r²SCAN+D3(BJ) gives C3 S8 [No. 2] (under 3 GPa pressure) a longest center-to-vertex distance in the C coordination polyhedron of 1.723 Å and a (V − V_0)/V_0 of -13.31 %.
r2SCAN meta-GGA gives C1 Ge10 Si1 Sn4 [No. 1] ((001)-plane biaxial strain: -0.75%) a longest center-to-vertex distance in the C coordination polyhedron of 2.268 Å and an ε_⊥ (normal to the (001) plane) of 0.514 %.
DFT (PBEsol) predicts that C1 Cr4 Cu2 N1 [No. 25] has a longest center-to-vertex distance in the C coordination polyhedron of 1.971 Å.
r2SCAN meta-GGA gives C3 Hf1 N3 Zr5 [No. 8] ((001)-plane biaxial strain: -2.4%) a longest center-to-vertex distance in the C coordination polyhedron of 2.366 Å and an ε_⊥ (normal to the (001) plane) of 1.702 %.
HSE06+D3 predicts that C6H4ClNO2 [P-1] (at 1.5 GPa) has a longest center-to-vertex distance in the C coordination polyhedron of 1.470 Å and a (V − V_0)/V_0 of -9.026 %.
r2SCAN meta-GGA predicts that C4 Ge1 Si5 [No. 44] (-1% uniaxial strain parallel to [100]) has a longest center-to-vertex distance in the C coordination polyhedron of 1.952 Å and an average transverse strain of 0.196 %.
HSE06+D3 predicts that CH3N3O2Se [No. 2] has a longest center-to-vertex distance in the C coordination polyhedron of 1.089 Å.
r²SCAN+D3(BJ) predicts that C4H4GaI3N2 [No. 2] ((010)-plane biaxial strain: -2.4%) has a longest center-to-vertex distance in the C coordination polyhedron of 1.083 Å.
r²SCAN+D3(BJ) gives C8H4Cl2N2 [No. 15] (under 8 GPa pressure) a longest center-to-vertex distance in the C coordination polyhedron of 1.420 Å and a (V − V_0)/V_0 of -23.31 %.
r2SCAN meta-GGA gives Al1 C3 Ga2 Mn3 Sc6 [No. 12] (-2.4% uniaxial strain parallel to [100]) a longest center-to-vertex distance in the C coordination polyhedron of 1.836 Å and an average transverse strain of 0.710 %.
HSE06+D3 predicts that C10H6Se2 [No. 2] has a longest center-to-vertex distance in the C coordination polyhedron of 1.437 Å.
r2SCAN meta-GGA predicts that C1 Si1 Sn3 [No. 46] (under 1 GPa pressure) has a longest center-to-vertex distance in the C coordination polyhedron of 1.672 Å and a (V − V_0)/V_0 of -1.253 %.
HSE06 hybrid DFT predicts that C4H12I4N2 [No. 2] (under 1.5 GPa pressure) has a longest center-to-vertex distance in the C coordination polyhedron of 1.090 Å and a (V − V_0)/V_0 of -14.51 %.
r2SCAN meta-GGA predicts that C1 Si7 [No. 6] (under 2.5 GPa pressure) has a longest center-to-vertex distance in the C coordination polyhedron of 2.074 Å and a (V − V_0)/V_0 of -2.183 %.
HSE06+D3 gives C10H8I2N2Pt [No. 15] (under 0.5 GPa pressure) a longest center-to-vertex distance in the C coordination polyhedron of 1.455 Å and a (V − V_0)/V_0 of -4.270 %.
rVV10 gives C3H6S [P21/c] a longest center-to-vertex distance in the C coordination polyhedron of 1.108 Å.
r²SCAN+rVV10 gives carbon dioxide (CO2) [No. 64] (under 1 GPa pressure) a longest center-to-vertex distance in the C coordination polyhedron of 1.160 Å.
r²SCAN+D3(BJ) predicts that C7H10N2O2 [No. 2] has a longest center-to-vertex distance in the C coordination polyhedron of 1.536 Å.
r²SCAN+D3(BJ) predicts that C4H10N2O4 [P212121] (at 2 GPa) has a longest center-to-vertex distance in the C coordination polyhedron of 1.323 Å and a (V − V_0)/V_0 of -5.930 %.
HSE06+D3 predicts that Br3 C1 F3 Ge1 [No. 12] (under 2 GPa pressure) has a longest center-to-vertex distance in the C coordination polyhedron of 1.349 Å and a (V − V_0)/V_0 of -17.89 %.
r²SCAN+D3(BJ) predicts that C28H30O2S2 [No. 2] (under 2 GPa pressure) has a longest center-to-vertex distance in the C coordination polyhedron of 1.497 Å and a (V − V_0)/V_0 of -10.89 %.
HSE06+D3 gives C8 O4 Te2 [No. 58] ((001)-plane biaxial strain: +3%) a longest center-to-vertex distance in the C coordination polyhedron of 1.489 Å.
HSE06+D3 predicts that perfluoromethane phase II (under 2 GPa pressure) has a longest center-to-vertex distance in the C coordination polyhedron of 1.324 Å and a (V − V_0)/V_0 of -14.42 %.
r²SCAN+D3(BJ) gives Ag1 C1 N1 O1 [No. 11] (under 4.5 GPa pressure) a longest center-to-vertex distance in the C coordination polyhedron of 1.196 Å and a (V − V_0)/V_0 of -11.46 %.
r²SCAN+D3(BJ) gives C12H16Cl4N2O6Pt [No. 2] (under 8 GPa pressure) a longest center-to-vertex distance in the C coordination polyhedron of 1.467 Å and a (V − V_0)/V_0 of -21.56 %.
r²SCAN+D3(BJ) predicts that C14H10N2 [No. 14] (under 2 GPa pressure) has a longest center-to-vertex distance in the C coordination polyhedron of 1.433 Å and a (V − V_0)/V_0 of -9.627 %.
r²SCAN+D3(BJ) predicts that C2H2Cl4 [P21/c] (at 2 GPa) has a longest center-to-vertex distance in the C coordination polyhedron of 1.088 Å and a (V − V_0)/V_0 of -12.12 %.
HSE06+D3 predicts that C20H14N2 [No. 2] (under 1 GPa pressure) has a longest center-to-vertex distance in the C coordination polyhedron of 1.427 Å and a (V − V_0)/V_0 of -5.874 %.
r²SCAN+D3(BJ) gives C16H6Cl2N4 [P21/c] (at 6 GPa) a longest center-to-vertex distance in the C coordination polyhedron of 1.482 Å and a (V − V_0)/V_0 of -19.50 %.
HSE06+D3 predicts that C5H4N2O3Se2 [No. 2] (under 6 GPa pressure) has a longest center-to-vertex distance in the C coordination polyhedron of 1.483 Å and a (V − V_0)/V_0 of -19.65 %.
rVV10 gives C10H16N2O8Pd [No. 1] (under 1.5 GPa pressure) a longest center-to-vertex distance in the C coordination polyhedron of 1.499 Å and a (V − V_0)/V_0 of -5.661 %.
r2SCAN meta-GGA predicts that B3 C5 U4 [No. 25] has a longest center-to-vertex distance in the C coordination polyhedron of 1.578 Å.